AuAgIn$_2$Ba$_2$Se$_2$Te$_4$ (Amm2); DFT (PBEsol); density of states N(E) averaged over approximately E$_F$ ± 0.4 eV 0.228 states/eV per atom